First-principles data

DFT (r2SCAN) run on tetragonal Al4Cu3La2Zn (space group P-4m2, tetragonal) finished: optical reflectivity R at 450 nm = 53 %, optical reflectivity R at 550 nm = 51 %, optical reflectivity R at 633 nm = 47 %, optical reflectivity R at 650 nm = 47 %
DFT (r2SCAN) run on orthorhombic MgSc14Zr (space group Amm2, orthorhombic) finished: PDOS(EF) of scandium 3d orbitals per eV per atom of Sc = 0.77, PDOS(EF) of zirconium 4d orbitals per eV per atom of Zr = 1.14